Compound	Space group	Case	Method	Remark	Result
elementary step Ni(CO)* → Ni* + CO* on the Al-terminated Ni2Al3(10-11) slab	-	-	harmonic transition-state theory on r²SCAN+rVV10//rev-vdW-DF2	the same calculation in rev-vdW-DF2 missed its lab check on barriers	log10(k1/s⁻¹), forward step, T = 200 °C 1.2; log10(k1/s⁻¹), forward step, T = 300 °C 3.2; log10(k1/s⁻¹), forward step, T = 400 °C 4.7; log10 of the reverse reaction rate per site in s⁻¹ at unit coverages and 300 °C 8.6
cubic ordered ZnSe0.25S0.75	P-43m	N on the Se site (NSe), alloy with an ordered atomic arrangement	DD-RSH-CAM	not converged with the cell's size; a lower state may be missing; a charge may not be stable; this method missed its lab check on levels	E_ZPL (electron capture, initial charge 0) 3.20 eV; E_rel (e⁻ capture at q = 0) 0.70 eV; mean phonon energy Eph for capture of an electron by the 0 charge state 30 meV; lower-bound estimate of the Huang–Rhys parameter S for electron trapping in charge state 0 23.4; classical barrier for nonradiative electron capture in the 0 charge state 2.25 eV; peak photon energy emitted if electron capture by the 0 charge state is radiative 2.50 eV
splitting of chemisorbed HBr into bromine and hydrogen adatoms on Mo(321) pre-covered by bromine at 7.2 atoms/nm²	-	periodic surface cell of 1.11 square nanometres	r²SCAN+rVV10//rev-vdW-DF2	the same calculation in rev-vdW-DF2 missed its lab check on clean surfaces' barriers; the saddle is mainly another motion than the bond's breaking	forward activation barrier from the adsorbed reactant 0.16 eV; reverse activation energy relative to the separately adsorbed products 2.39 eV
adsorbate-free β-Ga2O3(010)	-	surface O atom (bonded to 2 Ga, and to Hf of the adsorbate; 0.1 Å below the adsorbate-free surface's top heavy atom) beside intact adsorbed HfCl4, surface coverage 0.73 nm⁻²	r²SCAN+rVV10	the surface is metastable, as it has a lower form; at best metastable, as a reacted form is lower; a bond of the surface opens	shortest O-Ga bond distance 1.88 Å; O-Ga bond length (max) 1.90 Å; surface–adsorbate O–Hf bond length 2.06 Å
trigonal intermetallic Pt2Al3	P-3m1	site-exchange disorder, LRO parameter 0.00, ordered = 1, random = 0	PBEsol	the lattice partly rebuilt itself on relaxing; a cell changed shape, which a film might not allow; not fully relaxed	mass density 9.68 g/cm3; volume change relative to the perfect crystal with the same number of lattice sites (uncertainty at least 0.5 percentage points) 1.8 %
NH4⁺-assisted cleavage by F⁻ of the Si–Ge bond in a SiH(GeH3)(OH)-GeH3 cluster representing SiGe in water	-	3 more waters included explicitly, 1 mol dm⁻³ etchant with its components already associated, proceeds associatively	PBE0-D3(BJ)/SMD//B3LYP-D4	this method missed its lab check; ωB97M-V's barriers for Ge and SiGe are far above those from measured etch rates	effective activation Gibbs energy at 25 °C (maximum rise above the lowest preceding minimum, reactants included) 51.5 kJ mol⁻¹; per-bond log10 TST rate (rate in s⁻¹) for 1 M preassociated etchant at T = 25 °C 3.8
an As vacancy near the interface of pseudomorphic In0.5Ga0.5As on InP(001)	-	0.8 Å into the In0.5Ga0.5As from interface 1, at a site bonded to 1 Ga + 3 In, Fermi level at the VBM of In0.5Ga0.5As, against grey As	HISS	one site in one model; not converged with the cell's size; not checked against measurements	defect formation energy in charge state -2 5.57 eV; defect formation energy in charge state -3 7.00 eV
amorphous Al2O3 capped with amorphous ZrO2	-	O vacancy (charge +1; spin moment 1 μB; 5.6 Å into the amorphous ZrO2 from the interface; nearest its centre are O at 2.2 Å, Zr at 2.5 Å and O at 2.6 Å) in a stack	PBEsol on HSE06 geometries	atoms' shifts narrowly missed their lab check; one small model of the interface; includes a wider rearrangement of the stack	defect-induced O 1s BE shift in the initial-state approximation (one atom, 2.2 Å from the defect center) 0.27 eV; defect-induced Zr 3d BE shift in the initial-state approximation (one atom, 2.5 Å from the defect center) -0.26 eV; defect-induced O 1s BE shift in the initial-state approximation (one atom, 2.6 Å from the defect center) 0.27 eV; defect-induced Zr 3d BE shift in the initial-state approximation (one atom, 2.6 Å from the defect center) -0.04 eV; defect-induced Zr 3d BE shift in the initial-state approximation (one atom, 2.7 Å from the defect center) 0.09 eV; defect-induced O 1s BE shift in the initial-state approximation (one atom, 2.7 Å from the defect center) 0.21 eV
SiH2Cl2* scission to SiH2Cl* + Cl* on Si-terminated CoSi2 (111) precovered by 3.4 C5H4Et (EtCp) nm⁻²	-	periodic surface cell of 1.49 square nanometres	RPBE//rev-vdW-DF2	the layer has a lower arrangement that the search missed; only an estimate, as no saddle converged	TS energy vs. gas-phase reactant 2.86 eV
CuAu-ordered Ga0.5Al0.5As	P-4m2	Rh on the Al site (RhAl), alloy with an ordered atomic arrangement	HSE06	-	d_min(Rh–As), q = +2 2.36 Å; Rh off-site displacement, q = +2 0.07 Å; d_min(Rh–As), q = +1 2.38 Å; Rh off-site displacement, q = +1 0.05 Å; d_min(Rh–As), q = 0 2.39 Å; Rh off-site displacement, q = 0 0.01 Å
In vacancy near the Al2O3/As-terminated In0.5Ga0.5As(001) interface	-	in In0.5Ga0.5As, 5.4 Å off interface 2, lower face (001) of In0.5Ga0.5As terminated by As against Al2O3, bonded to 4 As	HSE06	one site in one model; the defect moves or rebonds away from this site; this method missed its lab check	isotropic hyperfine coupling constant A_iso of the 115In nucleus with the most spin density, charge state +2 5003.3 MHz
cubic diamond (C)	-	Al-vacancy complex (VC–AlC), q = -1, S = 1, approximate D3d symmetry	PBEsol on HSE06 geometries	such values missed their lab check; not corrected for spin contamination	axial ZFS DSS from the spin-spin interaction alone 776 MHz; unsigned ZFS E value (electron spin dipolar term only) 0.00 MHz
hexagonal hafnium boride (HfB2)	P6/mmm	Cl in an interstitial position (Cl_i), in equilibrium with HCl and H2 at 1 bar each, compound phases excluded	r²SCAN	not checked against measurements	base-10 logarithm of the solid solubility of chlorine at 100 °C in atoms per matrix atom -185.6; base-10 logarithm of the solid solubility of chlorine at 400 °C in atoms per matrix atom -105.3; base-10 logarithm of the solid solubility of chlorine at 800 °C in atoms per matrix atom -68.1
freestanding nanosheet of polar Pmn2_1-phase HfO2 with (101) faces and 6 cation layers	-	(hkl) referred to 3.4 × 5.1 × 3.8 Å, 2 H2O adsorbed on either face per 26 Å² cell, faces denoted by the polarization sense as cut	PBEsol on r²SCAN+rVV10 geometries	not checked against measurements; the film left that phase as it relaxed, and what it became depends on the search	slab energy in excess of the bulk crystal and free H2O at 0 K, divided by the total area of both surfaces -0.350 J m⁻²; total energy referenced to the bulk monoclinic (P21/c) crystal and isolated H2O molecules at T = 0 K 19.9 meV per cation
bare (110)-oriented tantalum surface	-	surface Ta atom (bonded to 10 Ta, and to 2 Cl and W of the adsorbate; 0.1 Å above the adsorbate-free surface's top heavy atom) beside the adsorbed product of the step WCl4* → WCl3* + Cl* (earlier: WCl5 dissociates at its bond to Cl), surface coverage 0.81 nm⁻²	r²SCAN on r²SCAN+rVV10 geometries	the product may have lower forms	ground-state partial charge on Ta from Bader analysis 0.32 e; Bader atomic charge q(Ta) in the core-hole final state, hole charge counted -0.37 e
surface reaction Ru(acac)2(CO)2* -> Ru(CH3C(O)CHC(CH2)O)(acac)(CO)2* + H* on the (0001) surface of Ru precovered with 4.4 C2H5 per nm²	-	1.59 nm² cell, acac: acetylacetonate	optB88-vdW//rev-vdW-DF2	the same calculation in rev-vdW-DF2 missed its lab check on clean surfaces' barriers; the layer rearranges into a higher form than its reference, and a lower one may exist; the search may have missed a lower arrangement of the layer; any barrier to entering the layer is left out	TS energy vs. gas-phase reactant -1.62 eV
4H-SiC	P63mc	defect pair of H in an interstitial position and As on the Si site (H_i–As_Si), Si k-site, spin moment 0 μB at q = +2, 1 μB at q = +1, not the ground-state structure at q = +2 but a metastable one	DD-r²SCAN	one charge is never the lowest (negative U); the pair isn't bound at some charges; one vibration describes it poorly; from an extrapolated curve; such barriers missed their lab check, and real ones can be far lower	Marcus activation energy for electron capture by the defect in charge state +2 0.00 eV; Marcus activation energy for hole capture by the defect in charge state +1 0.01 eV
O vacancy with added H near the amorphous HfO2/amorphous SiO2 interface	-	2.0 Å deep in a-HfO2, measured from interface 1	HISS	one site in one model; the passivant doesn't stay bonded at the defect; a nearby site is lower; a lower state of another sort isn't counted; includes a wider rearrangement of the stack; the same calculation in HSE06 missed its lab check	(+3/+1) charge transition level above the a-HfO2 VBM 3.10 eV
host Si-O bond close to the interface of an amorphous Hf0.5Zr0.5O2 film on amorphous SiO2	-	1.5 Å into the amorphous SiO2 from interface 1, total charge 0, reaction: Si-O + H2 → Si-H + H-O	HSE06 + transition-state theory with a kT/h prefactor	one path at one site in one model; not checked against measurements	log10 kf (kf in s⁻¹, ZPE-corrected) at 125 °C 4.1; log10 kf (kf in s⁻¹, ZPE-corrected) at 400 °C 7.9; log10(k_reverse [s⁻¹]) at 125 °C, incl. ZPE 1.9; log10(k_reverse [s⁻¹]) at 400 °C, incl. ZPE 6.6
gas-phase dissociative electron attachment e⁻ + Pd(OH)(dmap) → Pd(OH)⁻ + dmap	-	dmap: 1-dimethylamino-2-propoxo	B2GP-PLYP-D3(BJ)//ωB97X-D3(BJ)	not checked against measurements	thermochemical threshold at 0 K 1.82 eV
amorphous Al2O3 capped with amorphous HfO2	-	O vacancy (charge 0; 5.1 Å into the amorphous HfO2 from the interface; nearest its centre are Hf at 2.2 Å, Hf at 2.2 Å and Hf at 2.3 Å) in a stack	PBEsol on HSE06 geometries	atoms' shifts narrowly missed their lab check; one small model of the interface	defect-induced initial-state Hf 4f binding-energy shift for one atom 2.2 Å from the defect center (lower-valued of 2 site types at that distance) -0.22 eV; initial-state ΔBE(Hf 4f) due to the defect (single atom, higher ΔBE of 2 site types 2.2 Å from defect center) -0.02 eV; defect-induced Hf 4f BE shift in the initial-state approximation (one atom, 2.3 Å from the defect center) -0.08 eV; defect-induced O 1s BE shift in the initial-state approximation (one atom, 2.6 Å from the defect center) 0.12 eV; defect-induced Hf 4f BE shift in the initial-state approximation (one atom, 2.6 Å from the defect center) -0.19 eV; mean defect-induced chemical shift of the oxygen 1s binding energy (initial state, 2 atoms, lower-valued of 2 environments at 2.7 Å from the defect centre) 0.03 eV
β-ZrF4(100) bearing one additional ZrF4 unit	-	ligand transfer F* + BCl3 → Cl* + BFCl2, which hands Cl to the added Zr atom (originally bonded to 6 F), in-plane supercell area: 1.54 nm2	r²SCAN+rVV10	-	ZPVE correction to the activation barrier from the adsorbed state -0.01 eV; ZPE correction to ETS (referenced to separated reactants) 0.01 eV; ZPE correction to E_ads before reaction 0.04 eV; change in zero-point energy from the separated reactants to the separated products 0.02 eV
amorphous indium-gallium oxide (2:1 In:Ga)	-	108 O atoms, defect-free, melt-quenched sample 7	r²SCAN	not checked against measurements; a learned potential made the glass	initial-state O 1s BE shift vs. the overall O mean, averaged over the 24 atoms with 2 In and 1 Ga nearest neighbors -0.20 eV; initial-state O 1s BE shift vs. the overall O mean, averaged over the 8 atoms with 2 In and 2 Ga nearest neighbors 0.26 eV; mean initial-state 1s binding energy of the 16 O atoms bound to 3 In minus that of all O atoms -0.34 eV; initial-state O 1s BE shift vs. the overall O mean, averaged over the 28 atoms with 3 In and 1 Ga nearest neighbors 0.16 eV; mean initial-state 1s binding energy of the 14 O atoms bound to 4 In minus that of all O atoms 0.07 eV; initial-state O 1s BE shift vs. the overall O mean, averaged over the 14 atoms with 1 In and 2 Ga nearest neighbors 0.09 eV
amorphous indium gallium zinc oxide with an atomic ratio of In:Ga:Zn = 2:1:3	-	O atom (bonded to 3 In and 2 Zn; to 3 In and 1 Zn without the defect; 3.14 Å from the defect) at an O vacancy (charge +2; the missing O was bonded to 2 In and 2 Zn; nearest metals Zn at 1.8 Å, In at 2.6 Å, Zn at 2.6 Å, In at 2.7 Å and In at 3.4 Å)	HSE06 on r²SCAN geometries	such values missed their lab check; a learned potential made the glass; includes a lasting rearrangement of the glass	nuclear quadrupole coupling constant C_Q of ¹⁷O -1.80 MHz
elementary step cyclo[CCHCH2CHCCHCH2CH]* → cyclo[CCCH2CHCCHCH2CH]* + H* on the Pt(111) surface	-	-	r²SCAN+rVV10//rev-vdW-DF2	not checked against measurements	reaction energy with each species adsorbed separately 0.05 eV
atomic H adsorbed on Rh(111) precovered with 1.9 (MeCp) per nm²	-	1.57 nm² cell	RPBE//rev-vdW-DF2	the same calculation in rev-vdW-DF2 missed its lab check on clean surfaces	E_form (ref. H2(g)) -0.26 eV
InGaAs2	-	recoiling Ga atom, CuAu-ordered zinc blende structure, bonded to 4 As, 144-atom cell at 0 K, kicked along [-0.41 -1 -0.02], 41° from pointing at a bonded neighbour, on a line that passes 1.3 Å from the As atom 4.7 Å ahead, one trajectory after a recoil of 24.8 eV	r²SCAN molecular dynamics	-	time of maximum E_pot 176.7 fs; PKA displacement at the potential energy maximum 3.58 Å; shortest As-As interatomic distance in the supercell during the trajectory 2.08 Å; As–Ga distance of closest approach in the simulation cell 1.67 Å; As–In distance of closest approach in the simulation cell 1.92 Å; shortest Ga-Ga interatomic distance in the supercell during the trajectory 2.17 Å
hafnium at the coincidence-lattice interface of rhodium (111) with the titanium-terminated (111) face of TiN	-	1 solute per 1.00 nm², 16:13 surface unit cell match, twist angle 13.9°, TiN strain -0.4% and -0.4%	r²SCAN	not checked against measurements; an idealized interface, with no sites tried inside the TiN; the conductor would break within itself first	solute segregation energy to the free Rh fracture surface relative to a substitutional site in bulk Rh (negative if bound) -0.30 eV
Al2O3/Ge(001)	-	added F atom (bonded to 1 Ge at 1.77 Å; 0.8 Å into the amorphous Al2O3 from the interface) at a Ge dangling bond (backed by three Ge) with added F (charge 0; 0.4 Å into the amorphous Al2O3 from the interface) in a stack	HSE06	one small model of the interface; the defect has rebonded away from its first site	net charge on F from ground-state IAO population analysis -0.50 e
H* on I-precovered, Al/Ir-terminated IrAl(110) (4.9 I/nm²)	-	periodic surface cell of 1.02 square nanometres	rev-vdW-DF2	-	net atoms-in-molecules (AIM) charge of the adsorbate -0.13 e; work function shift upon adsorption 0.16 eV; harmonic ν_max of the adsorbate 2014 1/cm
amorphous gallium-zinc oxide (2:1 Ga:Zn)	-	O atom (bonded to 3 Ga; 3.97 Å from the defect) at an O vacancy holding one H (charge +1; as H on metal; the missing O was bonded to 2 Ga and 1 Zn; nearest metals Ga at 1.9 Å, Zn at 2.0 Å, Ga at 2.5 Å, Ga at 2.5 Å and Zn at 3.5 Å)	LAK on r²SCAN geometries	such values missed their lab check; a learned potential made the glass; includes a lasting rearrangement of the glass	nuclear quadrupole coupling constant C_Q of ¹⁷O 5.55 MHz
reaction Al(C2H5)(MeCp)* → Al(MeCp)* + C2H5* on Al-terminated D023-ZrAl3(110)	-	-	RPBE//rev-vdW-DF2	-	forward activation barrier from the adsorbed reactant 0.18 eV